Calculated properties

formula  system  theory  remark  E$_{a}$(molecular desorption, 250 °C) in the Arrhenius rate law [eV]  decadic logarithm of the molecular desorption rate constant in s⁻¹ at 150 °C  decadic logarithm of the molecular desorption rate constant in s⁻¹ at 250 °C  decadic logarithm of the molecular desorption rate constant in s⁻¹ at 350 °C
aminated m-HfO$_{2}$(001) slab carrying bridge-bonded NH$_{2}$ (3.8 nm⁻²) and bridge-bonded OH (3.8 nm⁻²)  HfCl4 adsorbed on a full inhibitor layer of aniline (bound by aniline + NH2* → C6H6N* + NH3; 3.8 per nm²), cell footprint 1.06 nm²  transition-state theory on ωB97M-V//r²SCAN+rVV10  not checked against measurements; the slab has a lower form; with estimated vibrations  1.23  3.1  5.9  7.8